Simulation summary

We ran HSE06 on Sc_Hf-Sc_Hf in ordered Hf0.5Zr0.5O2 (space group Pc) (an ordered alloy) (remark: the host may rearrange around Sc_Hf–Sc_Hf(+1)) and found that its (+1/0) thermodynamic transition level above the valence band edge is 0.52 eV and its (+1/0) thermodynamic transition level below the conduction band edge is 5.06 eV.